- titanium orthosilicate in Imm2: PBEsol (remark: doubtful) electron effective mass 4.60 m_e
- PbMgO$_{2}$ in P4mm: LDA ΔH$_{f}$ -1.73 eV/atom
- NiCoB2 in I-4m2: PET-OMat-S (machine-learned potential) Voigt–Reuss–Hill shear modulus 118.2 GPa, E$_{Hill}$ 310.0 GPa, single-crystal elastic constant C11 368.4 GPa, single-crystal elastic constant C12 217.0 GPa, single-crystal elastic constant C13 202.6 GPa, single-crystal elastic constant C33 504.1 GPa
- La$_{2}$NiZrO$_{6}$ in P4/mmm: PBE (remark: doubtful: it includes the strain energy of another functional's geometry) ΔH$_{f}$ -2.75 eV/atom
- alpha-aluminum(III) oxide in R-3c: PBEsol (remark: doubtful) hole effective mass (harmonic mean over directions) 1.220 m_e
- K$_{2}$TaNbO$_{6}$ in P4/mmm: rev-vdW-DF2 V/N 12.9 A^3/atom
- WMo$_{2}$S$_{6}$, two-dimensional structure, +2.4% biaxial strain in its plane: PBEsol electron affinity (EA) 4.47 eV
- Sr$_{2}$TiSnO$_{6}$ in P4/mmm: PBEsol calculated energy band gap 1.89 eV
- Ga3AlN4 in Pm, -1% biaxial strain in the (001) plane: revTPSS hole effective mass (harmonic mean over directions) 0.502 m_e
- ordered InSb$_{0.5}$P$_{0.5}$ in P-4m2, on the lattice of In2AsP: PET-OMAD-S (machine-learned potential) (remark: without LO-TO splitting) highest-frequency Γ mode without LO–TO splitting 336 cm⁻¹
- InBN$_{2}$ in R3m: PBEsol electron effective mass 0.17 m_e
- CuFeCoAu in Pmm2: PBE magnetic moment 1.16 Bohr magnetons per atom